[HSE06 on r2SCAN geometries] amorphous In-Zn mixed oxide with a molar In-to-Zn ratio of 1:1, O atom (bonded to 2 In and 2 Zn; 3.02 Å from the defect) at an O vacancy holding one H (charge +1; as H on metal; the missing O was bonded to 1 In and 3 Zn; nearest metals Zn at 1.9 Å, In at 1.9 Å, Zn at 2.1 Å, Zn at 2.6 Å and Zn at 3.3 Å) (remark: such values missed their lab check; a learned potential made the glass): quadrupole coupling C_Q of ¹⁷O = 3.76 MHz
[HSE] AlN (aluminum nitride), Nᵢ, charge 0, spin 1/2, about Cs symmetry, nucleus: Al with 4 N at 1.84 to 1.88 Å, 2.56 Å from the atom with the most spin, mean of 2 alike: quadrupole coupling eQVzz/h of ²⁷Al = 8.31 MHz, field-gradient asymmetry η = 0.14, net spin on the atom (in its Voronoi cell) = 0.022 electrons, net s spin on the atom (in its PAW sphere) = 0.007 electrons, net p spin on the atom (in its PAW sphere) = 0.014 electrons, net d spin on the atom (in its PAW sphere) = 0.008 electrons